First-principles data

- In6GaAlN8 (space group P3m1), +3% biaxial strain in the (0001) plane: DFT (LDA) average electron effective mass 0.05 m0
- CaHfO6PbTi (space group P-42_1m, No. 113): SCAN (remark: doubtful) average electron effective mass 0.82 m0
- MoSSe, 2D sheet: DFT (LDA) (remark: doubtful) average electron effective mass 0.68 m0
- ordered Ga0.25Al0.75N (space group Pm, No. 6), +1% (010) biaxial strain: DFT (r2SCAN) average electron effective mass 0.28 m0
- Ag3O2Rb (space group P-3m1, No. 164): DFT-PBEsol average electron effective mass 1.64 m0
- O6ScSr2Ta (space group P4/mmm, No. 123): DFT (LDA) (remark: doubtful) average electron effective mass 0.40 m0
- GaO3Sc (space group Cm, No. 8): rVV10 average electron effective mass 0.43 m0
- Ge2SiN4 (space group I-42d), +1% biaxial strain in the (001) plane: DFT (LDA) average electron effective mass 0.33 m0
- As2Ga5P2Sb (space group I-4m2, No. 119): DFT-PBEsol average electron effective mass 0.04 m0
- TiMoN2O2 (space group C2/m): DFT-PBE (remark: doubtful) average electron effective mass 0.98 m0
- ordered Ti0.5Hf0.5C (space group R3m, No. 160): rev-vdW-DF2 average electron effective mass 0.53 m0
- Ga4O8Si (space group C2/m, No. 12), at a pressure of 1.5 GPa: DFT (r2SCAN) average electron effective mass 0.32 m0
- GaInO7Zn4 (space group P6_3/mmc, No. 194), +2.4% (0001) biaxial strain: DFT-PBE average electron effective mass 0.16 m0
- SeTe5Zn6 (space group P31m, No. 157): DFT-PBEsol average electron effective mass 0.09 m0
- Mg3Pb5Se2Te6 (space group Cm): DFT (LDA) average electron effective mass 0.25 m0
- BiLi2NbO6 (space group R-3, No. 148): DFT-PBE average electron effective mass 0.67 m0
- S8Sn3Ti (space group R-3m, No. 166), cell parameters taken from ZrSn3S8: PW91 average electron effective mass 0.60 m0
- ordered Cd0.75Zn0.25Se (space group Cm, No. 8): GLLB-SC average electron effective mass 0.10 m0
- C7Ge (space group P-43m, No. 215): DFT-PBEsol average electron effective mass 0.43 m0
- C2Cs2Pd (space group P-3m1, No. 164): DFT (r2SCAN) (remark: doubtful) average electron effective mass 0.47 m0
- HfS2 (hafnium disulfide), 2D sheet: revPBE average electron effective mass 0.41 m0
- ordered Zr0.5Hf0.5O2 (space group P2_1/m, No. 11): DFT-PBE average electron effective mass 1.90 m0
- Pb2ZrTiO6 (PZT 50/50) (space group Pmm2, No. 25): DFT-PBEsol (remark: doubtful) average electron effective mass 0.99 m0
- ScTlSeTe (space group R3m): DFT-PBE (remark: doubtful) average electron effective mass 0.98 m0